First-principles data

The etch step (*N)SiF3 + H2S(g) → *NH + SiF3(SH)(g) (H2S breaking the last Si-N back bond; once the site has reacted with 2 HF; the site also has a dative bond) on NH₂/NH-terminated β-Si₃N₄(0001) (6.0 NH₂/nm², 6.0 NH/nm²) (1.50 nm² slab model) was studied in r²SCAN+rVV10 (remark: other bonds change too; the reference surface relaxed to a lower form), where its Si-S distance at the transition state (a bond that the reaction forms) equals 3.47 Å, its N-H distance at the transition state (a bond that the reaction forms) equals 1.31 Å, its sulfur–hydrogen separation in the transition state for the bond that breaks equals 1.72 angstrom, its silicon–nitrogen separation in the transition state for the bond that breaks equals 1.86 angstrom and its lower bound for the imaginary wavenumber at the transition state equals 991 cm^-1.